DFT results

## WRhPt₄ (space group Pmmm)
DFT (r2SCAN) results
size of the spin moment per rhodium atom with spin-orbit interaction included: 0.74 μ_B
net spin magnetic moment including spin–orbit interaction: 1.12 μB per formula unit

## HfZrCoRh (space group F4̄3m)
DFT (r2SCAN) results
size of the spin moment per cobalt atom with spin-orbit interaction included: 1.63 μ_B
size of the spin moment per rhodium atom with spin-orbit interaction included: 0.35 μ_B
net spin magnetic moment including spin–orbit interaction: 1.70 μB per formula unit

## UIrSi₃ (space group I4mm)
DFT (r2SCAN) results
size of the spin moment per uranium atom with spin-orbit interaction included: 2.16 μ_B

## NaUF₆ (space group Fm3̄m)
r2SCAN+U results
size of the spin moment per uranium atom with spin-orbit interaction included: 0.81 μ_B
net spin magnetic moment including spin–orbit interaction: 0.94 μB per formula unit

## Sr₃HfV₂O₉ (space group C2)
r2SCAN+U results
size of the spin moment per vanadium atom with spin-orbit interaction included: 0.75 μ_B

## FeScIrO₆ (space group P3̄1c)
r2SCAN+U results
size of the spin moment per iron atom with spin-orbit interaction included: 3.97 μ_B
size of the spin moment per iridium atom with spin-orbit interaction included: 0.94 μ_B
net spin magnetic moment including spin–orbit interaction: 2.18 μB per formula unit

## Li₂Ba₂US₅ (space group C2/m)
DFT (r2SCAN) results
size of the spin moment per uranium atom with spin-orbit interaction included: 1.79 μ_B

## CeIBrF (space group R3m)
r2SCAN+rVV10 results
size of the spin moment per cerium atom with spin-orbit interaction included: 0.95 μ_B

## Ac₄NiGa₃O₁₂ (space group I4/mmm)
r2SCAN+U results
size of the spin moment per nickel atom with spin-orbit interaction included: 1.04 μ_B

## Pu(TeO3)2 (space group P21/c)
r2SCAN+U results
size of the spin moment per plutonium atom with spin-orbit interaction included: 3.40 μ_B
net spin magnetic moment including spin–orbit interaction: 3.84 μB per formula unit

## Cs₂NaCmI₆ (space group Fm3̄m)
r2SCAN+rVV10 results
magnitude of the Cm spin magnetic moment with spin-orbit coupling: 6.64 μ_B
net spin magnetic moment including spin–orbit interaction: 6.84 μB per formula unit

## La₆InSn (space group P4/mmm)
DFT (r2SCAN) results
size of the spin moment per lanthanum atom with spin-orbit interaction included: 0.34 μ_B
net spin magnetic moment including spin–orbit interaction: 3.12 μB per formula unit